Computed values

HSE06 on r²SCAN+rVV10 geometries gives layered hexagonal (held flat) AlN with Zn on 16.7% of the cation sites and Ti on 16.7% of the cation sites (clamped to the wurtzite phase's (0001) plane at +2% biaxial strain, one quasi-random Al32Zn8Ti8N48 cell) (remark: not checked against measurements) a highest filled level relative to the wurtzite film's (aligned at the anions) of 0.83 eV and a lowest empty level relative to the wurtzite film's (aligned at the anions) of -0.42 eV. HSE06 on r²SCAN+rVV10 geometries gives AlN in the flat-layer P6_3/mmc-type hexagonal structure (planarity imposed), with Ca on 8.33% and Hf on 8.33% of cation sites (film constrained in plane to the (0001) net of the wurtzite phase, equibiaxial strain -3%, alloy modeled by one Al40Ca4Hf4N48 SQS) (remark: not checked against measurements) a highest filled level relative to the wurtzite film's (aligned at the anions) of 0.40 eV and a lowest empty level relative to the wurtzite film's (aligned at the anions) of 0.42 eV. HSE06 on r²SCAN+rVV10 geometries gives Cd-doped layered hexagonal ZnO (8.33% of cation sites, layers held flat) (film constrained in plane to the (0001) net of the wurtzite phase, equibiaxial strain +3%, alloy modeled by one Zn44Cd4O48 SQS) (remark: not checked against measurements) a highest filled level relative to the wurtzite film's (aligned at the anions) of 0.08 eV and a lowest empty level relative to the wurtzite film's (aligned at the anions) of 0.33 eV. HSE06 on r²SCAN+rVV10 geometries gives AlN in the flat-layer P6_3/mmc-type hexagonal structure (planarity imposed), with Mg on 8.33% and Si on 8.33% of cation sites (film constrained in plane to the (0001) net of the wurtzite phase, equibiaxial strain +2%, alloy modeled by one Al40Mg4Si4N48 SQS) (remark: not checked against measurements) a highest filled level relative to the wurtzite film's (aligned at the anions) of 0.95 eV and a lowest empty level relative to the wurtzite film's (aligned at the anions) of 0.83 eV.